Simulation summary

Crystal & Symmetry & System & Method & Result \\
\hline
S2 Se2 Si1 Sn1 & C2, #5 & with the lattice vectors of GeSiS$_{2}$Se$_{2}$ & HSE & computed bandgap 2.76 eV \\
In2Al3As3P2 & R3m & -0.5% biaxial strain in the (0001) plane & SevenNet-l3i5 (machine-learned potential) & atomic volume 24.6 A^3/atom \\